## Mg5TiIr6, thin film exposing the (001) face, t_film ≈ 13 Å, surface ∥ parent {110}_cubic, outermost Mg → Zn
PBEsol results
mean nearest-neighbour (NN) spacing: 2.604 angstrom
geometric thickness (center to center of the outermost atoms): 11.12 angstrom
nearest-neighbour distance from a substitution site to the rest of the slab: 2.571 angstrom

## FeNi2 (space group Cmcm), (001) surface, 5.2 Å film
r²SCAN results
mean nearest-neighbour (NN) spacing: 2.434 angstrom
film thickness measured between the outermost atomic centers: 3.560 angstrom
smallest interatomic separation: 2.409 angstrom

## (10-11) BaCa2Mg2Sn2 surface (space group R-3m), d_slab = 8.7 Å
PBEsol results
mean nearest-neighbour (NN) spacing: 3.126 angstrom
film thickness measured between the outermost atomic centers: 7.727 angstrom
smallest interatomic separation: 2.964 angstrom

## (10-10) Pt2Si3 surface (space group P6_3/mmc), d_slab = 13.5 Å
r²SCAN results
mean nearest-neighbour (NN) spacing: 2.418 angstrom
film thickness measured between the outermost atomic centers: 12.30 angstrom
smallest interatomic separation: 2.282 angstrom

## (100) Rh4Ni3Ge surface (space group I4/mmm), d_slab = 3.8 Å
PBEsol results
mean nearest-neighbour (NN) spacing: 2.450 angstrom
film thickness measured between the outermost atomic centers: 2.301 angstrom
smallest interatomic separation: 2.392 angstrom

## La2Pd6B (space group P-3m1), (0001) surface, 10.6 Å film
r²SCAN results
mean nearest-neighbour (NN) spacing: 2.314 angstrom
film thickness measured between the outermost atomic centers: 8.211 angstrom
smallest interatomic separation: 2.117 angstrom

## (001) NaVF4 surface (space group P2_1/c), d_slab = 11.0 Å
HSE06 results
mean nearest-neighbour (NN) spacing: 1.953 angstrom
film thickness measured between the outermost atomic centers: 10.13 angstrom
smallest interatomic separation: 1.837 angstrom

## (100) MgBiS2Br surface (space group C2/m), d_slab = 6.3 Å
HSE06 results
mean nearest-neighbour (NN) spacing: 2.519 angstrom
film thickness measured between the outermost atomic centers: 4.794 angstrom
smallest interatomic separation: 2.438 angstrom

## (100) NpOS surface (space group P4/nmm), d_slab = 9.4 Å
PBEsol results
mean nearest-neighbour (NN) spacing: 2.375 angstrom
film thickness measured between the outermost atomic centers: 8.652 angstrom
smallest interatomic separation: 2.098 angstrom

## Rb2AcOsO6 (space group Fm-3m), (110) surface, 12.3 Å film
r²SCAN results
mean nearest-neighbour (NN) spacing: 2.131 angstrom
film thickness measured between the outermost atomic centers: 11.48 angstrom
smallest interatomic separation: 1.767 angstrom

## (100) CaMgCu surface (space group P4/nmm), d_slab = 16.9 Å
r²SCAN results
mean nearest-neighbour (NN) spacing: 2.819 angstrom
film thickness measured between the outermost atomic centers: 14.99 angstrom
smallest interatomic separation: 2.616 angstrom

## (010) Ca2AlGeAs surface (space group P2_1/m), d_slab = 8.5 Å
HSE06 results
mean nearest-neighbour (NN) spacing: 2.643 angstrom
film thickness measured between the outermost atomic centers: 6.742 angstrom
smallest interatomic separation: 2.380 angstrom

## (10-11) Mg2Pd3Sn3 surface (space group P6_3/mcm), d_slab = 10.9 Å
r²SCAN results
mean nearest-neighbour (NN) spacing: 2.677 angstrom
film thickness measured between the outermost atomic centers: 10.73 angstrom
smallest interatomic separation: 2.581 angstrom

## Zr2In (space group C2/m), (001) surface, 13.8 Å film
r²SCAN results
mean nearest-neighbour (NN) spacing: 3.071 angstrom
film thickness measured between the outermost atomic centers: 11.88 angstrom
smallest interatomic separation: 3.018 angstrom

## (110) LaY4Au5 surface (space group P4/mmm), d_slab = 7.5 Å
r²SCAN results
mean nearest-neighbour (NN) spacing: 3.013 angstrom
film thickness measured between the outermost atomic centers: 5.378 angstrom
smallest interatomic separation: 2.933 angstrom

## MoMn2Al, (110) film, about 8 Å thick, with Ga for the outermost Al
PBEsol results
mean nearest-neighbour (NN) spacing: 2.473 angstrom
geometric thickness (center to center of the outermost atoms): 6.780 angstrom
nearest-neighbour distance from a substitution site to the rest of the slab: 2.562 angstrom

## CdHfF6 (space group Fm-3m), (001) surface, 8.4 Å film
HSE06 results
mean nearest-neighbour (NN) spacing: 2.020 angstrom
film thickness measured between the outermost atomic centers: 8.458 angstrom
smallest interatomic separation: 1.901 angstrom

## (010) Sr2PdNiAs4 surface (space group Amm2), d_slab = 11.1 Å
r²SCAN results
mean nearest-neighbour (NN) spacing: 2.606 angstrom
film thickness measured between the outermost atomic centers: 9.219 angstrom
smallest interatomic separation: 2.322 angstrom

## Ni2Sn3, thin film exposing the (0001) face, ~11 Å thick, outermost Ni replaced by Au
PBEsol results
mean nearest-neighbour (NN) spacing: 2.528 angstrom
geometric thickness (center to center of the outermost atoms): 10.65 angstrom
nearest-neighbour distance from a substitution site to the rest of the slab: 2.560 angstrom

## (010) HfNb3C2N2 surface (space group Cm), d_slab = 4.6 Å
r²SCAN results
mean nearest-neighbour (NN) spacing: 2.040 angstrom
film thickness measured between the outermost atomic centers: 3.035 angstrom
smallest interatomic separation: 1.944 angstrom

## Ba5Sr4Mg (space group P4/mmm), (110) surface, 6.1 Å film
r²SCAN results
mean nearest-neighbour (NN) spacing: 4.077 angstrom
film thickness measured between the outermost atomic centers: 3.306 angstrom
smallest interatomic separation: 3.576 angstrom

## (100) Ag3Br2Cl2 surface (space group P-1), d_slab = 7.8 Å
r²SCAN results
mean nearest-neighbour (NN) spacing: 2.554 angstrom
film thickness measured between the outermost atomic centers: 6.465 angstrom
smallest interatomic separation: 2.473 angstrom

## Sr2LaTe3, (11-20) film, about 9 Å thick ({110} on the underlying cubic axes), with Ba for the outermost Sr
PBEsol results
mean nearest-neighbour (NN) spacing: 3.191 angstrom
geometric thickness (center to center of the outermost atoms): 7.360 angstrom
nearest-neighbour distance from a substitution site to the rest of the slab: 3.290 angstrom

## (101) HfTa4Si3 surface (space group I4/mcm), d_slab = 6.8 Å
r²SCAN results
mean nearest-neighbour (NN) spacing: 2.607 angstrom
film thickness measured between the outermost atomic centers: 5.430 angstrom
smallest interatomic separation: 2.539 angstrom